Simulation summary

GGA-PBEsol gives a neutral vacant zinc site (VZn) (site 1 of 3) in tetragonal Ba2AgZn4Ge3 (P-4m2) (relative to the pure elements, supercell of 40 atoms) an E_form of 1.0 eV. HSE gives monoclinic ordered Pb2CdS1.5Se1.5 (010) (C2/m) (6.2 Å thick film) (remark: doubtful: the k-points may have missed a band edge, or a crossing of bands) a calculated VBM–CBM gap of 0.3 eV. r2SCAN+rVV10 predicts that trigonal Mg2MnBr6 (P-31m) has a formation energy from the elements of -1.8 eV per atom. HISS predicts that Sc substituting for Hf in HfTiTe4 (Imma) (1 in 4) has a density of states within about 0.4 eV of the Fermi energy of 0.162 states/eV per atom. HSE gives orthorhombic Cu2SnS3 (Imm2) a calculated VBM–CBM gap of 0.6 eV. OFR2 predicts that a neutral vacant mercury site (VHg) (site 1 of 2) in monoclinic HgZn2Te3 (Cm) (36-site supercell) has a calculated maximum bandgap in the neighbourhood of the Fermi energy of 0.737 eV and a calculated HOMO-LUMO energy gap ΔE_HL of 0.000 eV. SOGGA11 gives substitutional gold on the platinum site (AuPt) (4-fold site) in tetragonal Sr2RuPt3Ge4 (P-4m2) (1 of 9 replaced) a density of states within about 0.4 eV of the Fermi energy of 0.447 states/eV per atom. DFT-LDA gives hexagonal RhAl6Ge2 (10-10) (P-62m) (5.8 Å thick film) a workfunction of 4.3 eV.